Calculated properties

The (100) facet of Hf₂IrSi₂ in P4/mbm, tetragonal (9.3 Å film) was studied in r2SCAN (remark: doubtful), where its density of states within about 0.2 eV of the Fermi level equals 0.344 states/eV per atom. Within PBEsol, the (010) surface of Sc6Ge2PTe3 in C2/m (17.7 Å film) is found to have a surface energy of 1.29 J/m2. Within r2SCAN, Fe₂IrRh₆ in C2/m, monoclinic is found to have a lattice constant a of 13.88 Å, a lattice constant b of 2.696 Å, a lattice constant c of 7.208 Å, a density of 12.56 g/cm³, a mean distance to the nearest neighbour of 2.636 Å and a β of the conventional cell of 115.4 °. The (001) surface of BiGaO3 in P21/c (11.3 Å film) was studied in r2SCAN, where its electron affinity equals 2.59 eV. The (11-20) facet of Cd₄ZnO₅ in R3m, rhombohedral (7.0 Å film) was studied in GAM, where its electron affinity equals 4.82 eV. Cd substituting for In in Sc3In2Al in P4/mmm (1 in 8) was studied in PBEsol, where its substitution energy equals 0.30 eV. Within AM05, the (110) surface of TiMnRhCo in F-43m (4.2 Å film) is found to have a surface energy of 2.38 J/m2. A neutral Ca-on-Mn antisite defect in Ca₂MnWN₄ in Pmn2₁, orthorhombic (32-atom cell) was studied in r2SCAN, where its net spin moment of the cell equals 5 μB and its largest spin moment on one atom equals 3.991 μB. A Hf dopant on a Ti site in TiAu in P4/mmm, tetragonal (1 in 16) was studied in PBEsol, where its density of states within about 0.4 eV of the Fermi level equals 1.183 states/eV per atom. Al₅AsSb₄ in Imm2, orthorhombic was studied in HSE12s+SOC, where its theoretical smallest direct gap equals 1.472 eV and its hole mass (harmonic mean over directions) equals 0.205 m_e. Within r2SCAN, Sc3Ge2 in R-3 is found to have a density of states within about 0.4 eV of the Fermi level of 0.645 states/eV per atom. A neutral Al-on-Ga antisite defect (site 1 of 3) in Ga₃Al₄P₂As₅ in R3m, rhombohedral (56-atom cell) was studied in HISS, where its theoretical widest gap near the Fermi level equals 1.989 eV and its theoretical gap between filled and empty levels equals 1.989 eV. The (110) facet of KBaSb in F-43m, cubic (14.4 Å film) was studied in HSE06, where its mean distance to the nearest neighbour equals 3.494 Å, its distance between the film's outermost nuclei equals 12.19 Å and its shortest distance between two atoms equals 3.409 Å. Within r2SCAN, a neutral Co-on-Ni antisite defect (next to 4 Co and 8 Ni) in CoNi₆Cu in P4/mmm, tetragonal (32-atom cell) is found to have a density of states within about 0.4 eV of the Fermi level of 0.971 states/eV per atom, a spin polarisation near the Fermi level of -69.91 %, a net spin moment of the cell of 24.62 μB and a largest spin moment on one atom of 2.039 μB. A vanadium dopant on a Hf site (site 1 of 2) in Pb₃Hf₂TiO₉ in P3m1, trigonal (1 in 4) was studied in LDA+U, where its net spin moment of the cell equals 1 μB and its largest spin moment on one atom equals 1.002 μB. Within HSE06, Ge7SbSSe6Te in P1 (middle pair) (remark: doubtful: it includes the strain energy of another functional's geometry) is found to have an interaction energy of the pair (negative for attraction) of -0.388 eV. A neutral vanadium-on-Ta antisite defect (site 1 of 2) in Ta₂NbV₂N₅ in P3m1, trigonal (40-atom cell) was studied in BEEF-vdW, where its density of states within about 0.4 eV of the Fermi level equals 0.173 states/eV per atom. Within r2SCAN, the (110) surface of Ta5Pt in C2/m (12.7 Å film) is found to have a mean distance to the nearest neighbour of 2.715 Å, a distance between the film's outermost nuclei of 11.25 Å and a shortest distance between two atoms of 2.603 Å. A 2D form of V₃S₂ in I4/mmm, tetragonal (3 layers) was studied in rev-vdW-DF2, where its density of states within about 0.2 eV of the Fermi level equals 0.643 states/eV per atom. Within HSE06+D3, a 2D form of In₂SeS in Pmn2₁, orthorhombic (1 layer) is found to have a theoretical smallest direct gap of 2.588 eV. Within r2SCAN, MgSc₅Se₆ in C2/m, monoclinic is found to have a volume of 20.4 Å³/atom. A W dopant on a Zr site (14-fold site) in Zr₆IrTe₂ in P31m, trigonal (1 in 18) was studied in HSE06, where its density of states within about 0.4 eV of the Fermi level equals 0.467 states/eV per atom. Within r2SCAN50, SrCaMg4As2P2 in Cmmm is found to have a theoretical band gap of 2.89 eV. An In dopant on a Pd site in ScPd in Pm-3m, cubic (1 in 16) was studied in HSE06 (remark: doubtful: it includes the strain energy of another functional's geometry), where its substitution energy equals 1.31 eV. Within WC, the (11-20) facet of SrLaZn₂Si₂ in P-3m1, trigonal (6.3 Å film) is found to have a work function of 3.26 eV. Within r2SCAN, a Ge dopant on a Mo site in BaMoO₄ in C2/c, monoclinic (1 in 4) is found to have an onset of strong absorption (10 per μm) of 4.692 eV, a reflectance at 589 nm of 9.346 %, a refractive index at 589 nm of 1.871, an extinction coefficient at 589 nm of 0.116, a refractive index at 193 nm of 2.053 and an extinction coefficient at 193 nm of 0.350. Within r2SCAN+SOC, a neutral Nb vacancy (site 3 of 5) in HfNb11 in C2/m (36-atom cell) is found to have a density of states within about 0.4 eV of the Fermi level of 1.293 states/eV per atom. Fr₃HF₂ in P-3m1, trigonal was studied in HSE06, where its lattice constant a equals 4.453 Å, its lattice constant c equals 10.97 Å, its density equals 6.240 g/cm³, its mean distance to the nearest neighbour equals 3.137 Å and its mean distance from F to its 6 nearest neighbours equals 3.120 Å. Within r2SCAN+SOC, a Nb dopant on a Ta site in Ta₂V₂C₃ in P-1, triclinic (1 in 10) is found to have a density of states within about 0.4 eV of the Fermi level of 0.472 states/eV per atom. Sc₅Si₃ in P6₃/mcm, hexagonal was studied in r2SCAN, where its density of states within about 0.4 eV of the Fermi level equals 0.601 states/eV per atom. A neutral C interstitial in W3Mo in P4/mmm (32-atom cell) was studied in r2SCAN, where its largest shift of a host atom equals 0.352 Å. The (110) facet of Ba₃Mg₄La in P4/mmm, tetragonal (14.6 Å film) was studied in HSE06, where its theoretical band gap equals 0.00 eV.